Compound  Space group  Case  Theory  Remark  Lowest optical phonon frequency at Γ (imaginary shown as negative) [1/cm]
NbV₂SiC₄  P3m1  -  r²SCAN  -  90.79
TiRuCoP₂  I4̄m2  -  PET-OMat-S (machine-learned potential)  -  48.98
Y₂Cu₂Te  P6̄m2  -  PET-OMat-S (machine-learned potential)  -  83.20
Au₃NbSe₄  P4̄3m  -  HSE06  -  32.57
Ga₃AlPAs₃  Amm2  -  PET-OMAD-S+D3(BJ) (machine-learned potential)  -  50.60
BaCuSn₃  I4mm  +1% biaxial strain in the (100) plane, other dimensions held  HSE06  -  62.52
beta-GaSe  -  -  r²SCAN+D3(BJ)  doubtful: the differences between the cells may be largely numerical noise or rounding  28.22
PtNiGeSi  Pmm2  at 5 GPa  SevenNet-0 (machine-learned potential)  -  106.3